First-principles data

Re at the Σ3 (110) twist grain boundary in bcc Mo, one solute atom per 0.84 nm² / r2SCAN (remark: not checked against measurements) / E_seg^FS (substitutional site in bulk Mo → most stable site on either fracture surface, negative = bound) -0.01 eV
Nb at the coincidence interface of Mo(110) with TiN(001), one solute atom per 0.84 nm², matched at 12:10 surface cells, rotated by 26.2°, TiN strained by -1.9% and -4.1% / r2SCAN (remark: not checked against measurements; an idealized interface, with no sites tried inside the TiN; may not be fully relaxed; the fracture surfaces are metastable) / E_seg^FS, solute from a bulk substitutional site in Mo to the TiN fracture surface (negative = binding) 4.28 eV